DFT results

When 4H-SiC grown at T = 2200 °C with anion share 0.7 and doped with Al to 10^20.7 cm^-3 is calculated with VASP (PBEsol with hybrid band edges), the log10 of the free hole concentration p in cm⁻³ is 18.22, the acceptor level above the valence band maximum is 0.354 eV and the supersaturation of the dopant is 0.305 eV.

We ran our DFT code (r2SCAN) on WS2, doped with 10^20.3 cm⁻³ Nb, grown at 700 °C with anion share 0.7 and found that its log10 of the free hole concentration p in cm⁻³ is 20.30 and its supersaturation of the dopant is -0.117 eV.

When Na-doped SnSe (10^18 cm⁻³) grown at 340 °C with an anion share of 1 is calculated with VASP (PBEsol with hybrid band edges), the log10 of the free hole concentration p in cm⁻³ is 18.35 and the supersaturation of the dopant is -0.351 eV.